Simulation summary

The recoil ejection of SiF from the surface of Si(100)-(2×1):H surface (one H per dimer atom) after substitution of F for H at 3.4 sites/nm² (center-of-mass impulse on SiF along the outward normal, with its Si atom 1.51 Å below the highest atom and 3 Si-Si bonds to the substrate, cell area 1.18 nm², T = 0 K) was studied in PBEsol on r²SCAN geometries (remark: the same calculation in r2SCAN missed its lab check on differences between elements' cohesive energies), where its rigid separation energy of neutral SiF from the surface (no atoms relaxed) equals 6.39 eV. Within PBEsol on r²SCAN geometries, the recoil ejection of S from the surface of single MoS$_2$ sheet (kick 25° from the outward normal at a random open azimuth to the S atom, which has 3 S-Mo bonds to the surface and is outermost, 1.40 nm² cell at 0 K) (remark: not checked against measurements) is found to have an unrelaxed removal energy of neutral S (all atoms fixed) of 6.65 eV. The recoil ejection of F from the surface of fluorinated monoclinic HfO2(001), with 7.6 bridging F per nm² (kick 25° from the outward normal at a random open azimuth to the F atom, which has 2 F-Hf bonds to the surface and is outermost, 1.06 nm² cell at 0 K) was studied in HSE06 on r²SCAN geometries (remark: not checked against measurements), where its unrelaxed removal energy of neutral F (all atoms fixed) equals 7.09 eV. Within r²SCAN+rVV10 on r²SCAN geometries, the recoil ejection of Mo from the surface of Mo(110), with half a layer of O in threefold hollows (2×1) (kick along the outward normal to the Mo atom, which has 10 Mo-Mo and 1 Mo-O bonds to the surface and lies 1.20 Å below the highest atom, 1.12 nm² cell at 0 K) (remark: the same calculation in r2SCAN missed its lab check on differences between elements' cohesive energies) is found to have an unrelaxed removal energy of neutral Mo (all atoms fixed) of 8.11 eV. The recoil ejection of O from the surface of bare α-Al2O3(0001) (kick 25° from the outward normal at a random open azimuth to the O atom, which has 3 O-Al bonds to the surface and lies 0.14 Å below the highest atom, 1.37 nm² cell at 0 K) was studied in r²SCAN+rVV10 on r²SCAN geometries (remark: not checked against measurements), where its unrelaxed removal energy of neutral O (all atoms fixed) equals 9.49 eV. The recoil ejection of F from the surface of HF-modified H:Si$_{0.5}$Ge$_{0.5}$(100)-(2×1) (1.6 added HF/nm², originally one H per dimer atom) (outward normal impulse on the fluorine atom, bound to 1 surface silicon atom and recessed 0.23 Å from the highest atom, 1.22 nm² simulation cell at 0 K) was studied in DFT-r2SCAN (remark: not checked against measurements), where its unrelaxed removal energy of neutral F (all atoms fixed) equals 6.28 eV. The recoil ejection of Cl from the surface of initially bare W(110), then modified (added Cl: 3.5 per nm²) (kick along the outward normal to the Cl atom, which has 3 Cl-W bonds to the surface and is outermost, 0.85 nm² cell at 0 K) was studied in r²SCAN+rVV10 on r²SCAN geometries (remark: the same calculation in r2SCAN missed its lab check on differences between elements' cohesive energies), where its unrelaxed removal energy of neutral Cl (all atoms fixed) equals 4.47 eV. Within DFT-r2SCAN, the recoil ejection of F from the surface of α-quartz SiO2(0001) with 9.7 F per nm² (kick along the outward normal to the F atom, which has 1 F-Si bond to the surface and is outermost, 1.44 nm² cell at 0 K) (remark: not checked against measurements) is found to have an unrelaxed removal energy of neutral F (all atoms fixed) of 7.01 eV. The recoil ejection of N from the surface of rearranged form of bare β-Si3N4(0001) (kick 25° from the outward normal at a random open azimuth to the N atom, which has 2 N-Si bonds to the surface and is outermost, 1.50 nm² cell at 0 K) was studied in HSE06 on r²SCAN geometries (remark: not checked against measurements), where its unrelaxed removal energy of neutral N (all atoms fixed) equals 7.47 eV. The recoil ejection of N from the surface of pristine (10$\bar{1}$0) facet of AlN (kick 25° from the outward normal at a random open azimuth to the N atom, which has 3 N-Al bonds to the surface and is outermost, 0.93 nm² cell at 0 K) was studied in r²SCAN+rVV10 on r²SCAN geometries (remark: not checked against measurements), where its unrelaxed removal energy of neutral N (all atoms fixed) equals 9.05 eV. The recoil ejection of Cl from the surface of Cl-modified TiN(100) (2.8 Cl nm⁻² added to the bare surface) (Cl knocked outward at 0° to the surface normal, no atom higher, 1 Cl-Ti bond to the substrate, 0.71 nm² supercell at 0 K) was studied in PBEsol on r²SCAN geometries (remark: not checked against measurements), where its unrelaxed removal energy of neutral Cl (all atoms fixed) equals 4.39 eV. Within PBEsol on r²SCAN geometries, the recoil ejection of Re from the surface of uncovered Re(0001) substrate (kick along the outward normal to the Re atom, which has 9 Re-Re bonds to the surface and is outermost, 0.79 nm² cell at 0 K) (remark: the same calculation in r2SCAN missed its lab check on differences between elements' cohesive energies) is found to have an unrelaxed removal energy of neutral Re (all atoms fixed) of 11.77 eV. Within DFT-r2SCAN, the recoil ejection of C from the surface of bare TaC(100) (kick along the outward normal to the C atom, which has 5 C-Ta bonds to the surface and is outermost, 0.79 nm² cell at 0 K) (remark: not checked against measurements) is found to have an unrelaxed removal energy of neutral C (all atoms fixed) of 8.83 eV. The recoil ejection of CH from the surface of 4H-SiC(000-1), with one H on each top C atom (kick along the outward normal to the group CH as a whole, which has 3 C-Si bonds to the surface and whose C lies 1.10 Å below the highest atom, 0.98 nm² cell at 0 K) was studied in PBEsol on r²SCAN geometries (remark: not checked against measurements), where its rigid separation energy of neutral CH from the surface (no atoms relaxed) equals 10.60 eV.